First-principles data

With r2SCAN+rVV10 with HSE06 band edges, we obtain for a CoSi(100) contact on Mg₃NF₃(100) (remark: this method failed a lab check: a barrier's change between two metals on one substrate) a φ_Bn of 2.34 eV and a φ_Bp of 3.14 eV.